Cu (copper) in Fm-3m, #225, [11-2]-oriented open step edge on the (111) face, unreconstructed monolayer-high step modeled by a (354) vicinal slab with 10.1 Å terraces, at the Cu site having 6 neighbors within a radius of 3.03 Å by PBEsol → displacement Δz from the ideal bulk site along the outward normal of the vicinal surface -0.14 Å, average bond length change relative to bulk -2.8 %, occupied d-band center relative to the Fermi level -2.33 eV
Mo in Im-3m, step along [-111] on the (211) surface, unreconstructed, one layer high, from the vicinal (734) surface with terraces 15.5 Å wide, mean over the Mo atoms with 12 neighbours within 3.25 Å by PBEsol → displacement Δz from the ideal bulk site along the outward normal of the vicinal surface 0.04 Å, average bond length change relative to bulk -0.8 %, occupied d-band center relative to the Fermi level -2.58 eV
Ru (ruthenium) in P6_3/mmc, #194, densely packed steps that alternate between A and B on the (0001) facet, vicinal (01-19), 10.5 Å terraces, step height 1 ML, no reconstruction, avg. of 2 alternating steps, avg. over Ru sites with CN = 9 for r_cut = 3.15 Å by PBEsol → displacement Δz from the ideal bulk site along the outward normal of the vicinal surface -0.07 Å, average bond length change relative to bulk -1.2 %, occupied d-band center relative to the Fermi level -2.80 eV
Ir (iridium) in Fm-3m, #225, (211) face, 15.7 Å thick slab, relaxed (1×1) surface cell, cleaved between planes 0.78 Å apart, topmost Ir atom by r²SCAN → outward displacement from the ideal bulk position -0.15 Å, magnitude of the lateral shift from the unrelaxed bulk position 0.10 Å, net Bader charge -0.10 e, closest Ir–Ir separation 2.605 Å